Simulation summary

- tetragonal USbSe (space group P4/nmm), (100) surface, film thickness 10.2 Å: LDA magnetic moment per atom 0.83 Bohr magnetons per atom
- orthorhombic PtPd5GeSi2 (space group Amm2), (010) surface, film thickness 11.2 Å: PBEsol+DMFT largest screened d-shell local moment in the paramagnetic phase 0.014 μ_B, largest equal-time local magnetic moment of any d shell 0.730 μ_B, effective mass enhancement 1.008
- Cd2HgS2Se (space group Cmc21): MACE-MPA-0 (machine-learned potential) VRH shear modulus G 14.14 GPa, Young's modulus (Voigt–Reuss–Hill average) 38.46 GPa, Poisson's ratio νH in the Hill approximation 0.360, longitudinal sound speed in the polycrystalline material 3.381 km/s, transverse wave speed cT in a polycrystalline solid 1.581 km/s, Debye temperature from elastic constants 174.9 K
- tetragonal intermetallic La9Ga4 (space group I4/m), (101) surface, film thickness 14.0 Å: BEEF-vdW (remark: doubtful: it includes the strain energy of another functional's geometry) surface energy 0.94 J m⁻²